We ran r²SCAN on the (100) surface of MoRh4Pt4 [I4/mmm] (16.3 Å film) and found that its work function is 5.13 eV. When a BiMg8(110) slab [I4/mmm] (13.7 Å thick) is calculated with GGA-PBEsol, the work function is 3.79 eV. When an atomically thin sheet of NbHfS2Te2 [P2/m] (1 monolayer) is calculated with rVV10, the work function is 4.80 eV. When an Al3Ru2(110) slab [I4/mmm] (4.3 Å thick) is calculated with OFR2, the work function is 4.58 eV. We ran r²SCAN+SOC on a Cu4Pt3(001) slab [I4/mmm] (12.1 Å thick) and found that its work function is 5.63 eV. We ran HSE on a Ti3VC3N(11-20) slab [R3m] (4.5 Å thick) and found that its work function is 4.02 eV. We ran WC on the (0001) surface of trigonal Te [P3121] (15.9 Å film) and found that its work function is 4.50 eV. In experiments on Te (A8, P3121), the work function is 4.73 eV (thermionic). We ran MGGAC on a sheet of Cu2VS4 [P-42m] (2 layers) and found that its work function is 6.41 eV. We ran HSE on an AgMo3(010) slab [Cmmm] (4.3 Å thick) and found that its work function is 4.41 eV. We ran r²SCAN+SOC on the (110) surface of Pt4CuGa [C2/m] (10.8 Å film) and found that its work function is 4.87 eV. When a sheet of HfZrS2Te2 [P2/m] (2 layers) is calculated with MS0, the work function is 5.09 eV. When the (010) surface of K2N2F [C2/m] (7.6 Å film) is calculated with BLYP, the work function is 0.74 eV. We ran BEEF-vdW on the (010) surface of Zr2Ta3Ge4 [P21/c] (13.9 Å film) and found that its work function is 3.89 eV. When an Ag4Au3Mg2(100) slab [C2/m] (8.7 Å thick) is calculated with HLE17, the work function is 4.39 eV. We ran r²SCAN on a Ga4AgCa(110) slab [C2/m] (15.3 Å thick) and found that its work function is 3.86 eV. We ran rev-vdW-DF2 on a Ga2BaSi2(110) slab [Cmcm] (11.9 Å thick) and found that its work function is 3.13 eV. When a Mo4W5Ta(110) slab [P4/mmm] (4.5 Å thick) is calculated with GGA-PBEsol, the work function is 4.63 eV. We ran GGA-PBEsol on a Ga4Ag5(110) slab [I4/mmm] (21.0 Å thick) (remark: doubtful: the cells may differ in a second way, such as a distortion that only some of them made, so their differences needn't come from the stated change) and found that its work function is 4.42 eV. We ran GGA-PBEsol on a film with its surfaces parallel to the (100) planes of Ga3MgBa (around 14 angstroms thick, outermost gallium swapped out for aluminum) and found that its work function is 3.52 eV. We ran DFT-LDA on a (100) film of YAu (about 11 Å thick, with Co for the outermost Au) and found that its work function is 2.57 eV. When an Al3Zn2NiY3(10-10) slab [P-62m] (6.0 Å thick) is calculated with BLYP, the work function is 2.06 eV. When a WNbGe4(110) slab [C2/m] (12.4 Å thick) is calculated with GGA-PBEsol, the work function is 4.85 eV. When the (010) surface of ZrCuGa [Pnma] (8.3 Å film) is calculated with GGA-PBEsol, the work function is 4.37 eV. We ran GGA-PBEsol on an YB2C2(101) slab [I4/mcm] (12.7 Å thick) and found that its work function is 3.32 eV.